First-principles data

Q: What does DFT (r2SCAN) give for LaWN3 [R3c]?
A: The vibrational Helmholtz energy A_vib at 50 K is 65 meV per atom, the vibrational Helmholtz energy A_vib at 100 K is 63 meV per atom, the vibrational Helmholtz energy A_vib at 200 K is 52 meV per atom, the vibrational Helmholtz energy A_vib at 298 K is 33 meV per atom, the vibrational Helmholtz energy A_vib at 600 K is -62 meV per atom and the vibrational Helmholtz energy A_vib at 1000 K is -242 meV per atom.

Task: estimate the r²SCAN+U result for K2Co(HPO3)2·2H2O [C2/m].
Answer: vibrational Helmholtz energy A_vib at 50 K 145 meV per atom, vibrational Helmholtz energy A_vib at 100 K 143 meV per atom, vibrational Helmholtz energy A_vib at 200 K 133 meV per atom, vibrational Helmholtz energy A_vib at 298 K 118 meV per atom, vibrational Helmholtz energy A_vib at 600 K 44 meV per atom and vibrational Helmholtz energy A_vib at 1000 K -101 meV per atom

Q: What does DFT (r2SCAN) give for FeGa [R-3m]?
A: The vibrational Helmholtz energy A_vib at 50 K is 32 meV per atom, the vibrational Helmholtz energy A_vib at 100 K is 29 meV per atom, the vibrational Helmholtz energy A_vib at 200 K is 12 meV per atom, the vibrational Helmholtz energy A_vib at 298 K is -16 meV per atom, the vibrational Helmholtz energy A_vib at 600 K is -145 meV per atom and the vibrational Helmholtz energy A_vib at 1000 K is -375 meV per atom.

Task: estimate the r²SCAN+U result for MgFeSiO4 [Pnma].
Answer: vibrational Helmholtz energy A_vib at 50 K 82 meV per atom, vibrational Helmholtz energy A_vib at 100 K 81 meV per atom, vibrational Helmholtz energy A_vib at 200 K 75 meV per atom, vibrational Helmholtz energy A_vib at 298 K 62 meV per atom, vibrational Helmholtz energy A_vib at 600 K -10 meV per atom and vibrational Helmholtz energy A_vib at 1000 K -158 meV per atom

Q: What does r²SCAN+U give for BaCuFeF7 [No. 9]?
A: The vibrational Helmholtz energy A_vib at 50 K is 47 meV per atom, the vibrational Helmholtz energy A_vib at 100 K is 44 meV per atom, the vibrational Helmholtz energy A_vib at 200 K is 30 meV per atom, the vibrational Helmholtz energy A_vib at 298 K is 7 meV per atom, the vibrational Helmholtz energy A_vib at 600 K is -103 meV per atom and the vibrational Helmholtz energy A_vib at 1000 K is -308 meV per atom.

Q: What does r²SCAN+U give for cubic rubidium nickel fluoride?
A: The vibrational Helmholtz energy A_vib at 50 K is 42 meV per atom, the vibrational Helmholtz energy A_vib at 100 K is 40 meV per atom, the vibrational Helmholtz energy A_vib at 200 K is 26 meV per atom, the vibrational Helmholtz energy A_vib at 298 K is 3 meV per atom, the vibrational Helmholtz energy A_vib at 600 K is -109 meV per atom and the vibrational Helmholtz energy A_vib at 1000 K is -317 meV per atom.

Q: What does DFT (r2SCAN) give for Hf2CP [No. 194]?
A: The vibrational Helmholtz energy A_vib at 50 K is 51 meV per atom, the vibrational Helmholtz energy A_vib at 100 K is 49 meV per atom, the vibrational Helmholtz energy A_vib at 200 K is 37 meV per atom, the vibrational Helmholtz energy A_vib at 298 K is 15 meV per atom, the vibrational Helmholtz energy A_vib at 600 K is -89 meV per atom and the vibrational Helmholtz energy A_vib at 1000 K is -284 meV per atom.

Task: estimate the r²SCAN+U result for SrNi2Fe(PO4)3 [Imma].
Answer: vibrational Helmholtz energy A_vib at 50 K 88 meV per atom, vibrational Helmholtz energy A_vib at 100 K 87 meV per atom, vibrational Helmholtz energy A_vib at 200 K 79 meV per atom, vibrational Helmholtz energy A_vib at 298 K 66 meV per atom, vibrational Helmholtz energy A_vib at 600 K -7 meV per atom and vibrational Helmholtz energy A_vib at 1000 K -156 meV per atom

Q: What does DFT (r2SCAN) give for AgInCr4Se8 [F-43m]?
A: The vibrational Helmholtz energy A_vib at 50 K is 31 meV per atom, the vibrational Helmholtz energy A_vib at 100 K is 27 meV per atom, the vibrational Helmholtz energy A_vib at 200 K is 8 meV per atom, the vibrational Helmholtz energy A_vib at 298 K is -22 meV per atom, the vibrational Helmholtz energy A_vib at 600 K is -156 meV per atom and the vibrational Helmholtz energy A_vib at 1000 K is -394 meV per atom.

Task: estimate the r²SCAN+rVV10 result for WMoS4 [P-6m2].
Answer: vibrational Helmholtz energy A_vib at 50 K 54 meV per atom, vibrational Helmholtz energy A_vib at 100 K 52 meV per atom, vibrational Helmholtz energy A_vib at 200 K 43 meV per atom, vibrational Helmholtz energy A_vib at 298 K 25 meV per atom, vibrational Helmholtz energy A_vib at 600 K -70 meV per atom and vibrational Helmholtz energy A_vib at 1000 K -252 meV per atom

Task: estimate the r²SCAN+rVV10 result for K4CdAs2 [R-3m].
Answer: vibrational Helmholtz energy A_vib at 50 K 18 meV per atom, vibrational Helmholtz energy A_vib at 100 K 10 meV per atom, vibrational Helmholtz energy A_vib at 200 K -20 meV per atom, vibrational Helmholtz energy A_vib at 298 K -62 meV per atom, vibrational Helmholtz energy A_vib at 600 K -235 meV per atom and vibrational Helmholtz energy A_vib at 1000 K -525 meV per atom

Q: What does DFT (r2SCAN) give for KLiN2H4S2O6 [No. 4]?
A: The vibrational Helmholtz energy A_vib at 50 K is 150 meV per atom, the vibrational Helmholtz energy A_vib at 100 K is 148 meV per atom, the vibrational Helmholtz energy A_vib at 200 K is 139 meV per atom, the vibrational Helmholtz energy A_vib at 298 K is 125 meV per atom, the vibrational Helmholtz energy A_vib at 600 K is 56 meV per atom and the vibrational Helmholtz energy A_vib at 1000 K is -81 meV per atom.

Task: estimate the r²SCAN+U result for Co2P2O7 (cobalt pyrophosphate) [No. 14].
Answer: vibrational Helmholtz energy A_vib at 50 K 90 meV per atom, vibrational Helmholtz energy A_vib at 100 K 89 meV per atom, vibrational Helmholtz energy A_vib at 200 K 81 meV per atom, vibrational Helmholtz energy A_vib at 298 K 67 meV per atom, vibrational Helmholtz energy A_vib at 600 K -8 meV per atom and vibrational Helmholtz energy A_vib at 1000 K -159 meV per atom

Task: estimate the DFT (r2SCAN) result for olivine-type LiInSiO4.
Answer: vibrational Helmholtz energy A_vib at 50 K 80 meV per atom, vibrational Helmholtz energy A_vib at 100 K 79 meV per atom, vibrational Helmholtz energy A_vib at 200 K 72 meV per atom, vibrational Helmholtz energy A_vib at 298 K 58 meV per atom, vibrational Helmholtz energy A_vib at 600 K -17 meV per atom and vibrational Helmholtz energy A_vib at 1000 K -171 meV per atom

Q: What does DFT (r2SCAN) give for BaSrMo2O8 [No. 119]?
A: The vibrational Helmholtz energy A_vib at 50 K is 63 meV per atom, the vibrational Helmholtz energy A_vib at 100 K is 60 meV per atom, the vibrational Helmholtz energy A_vib at 200 K is 45 meV per atom, the vibrational Helmholtz energy A_vib at 298 K is 23 meV per atom, the vibrational Helmholtz energy A_vib at 600 K is -83 meV per atom and the vibrational Helmholtz energy A_vib at 1000 K is -279 meV per atom.

Task: estimate the DFT (r2SCAN) result for Ba2Ta2TeO10 [No. 61].
Answer: vibrational Helmholtz energy A_vib at 50 K 65 meV per atom, vibrational Helmholtz energy A_vib at 100 K 63 meV per atom, vibrational Helmholtz energy A_vib at 200 K 52 meV per atom, vibrational Helmholtz energy A_vib at 298 K 33 meV per atom, vibrational Helmholtz energy A_vib at 600 K -62 meV per atom and vibrational Helmholtz energy A_vib at 1000 K -242 meV per atom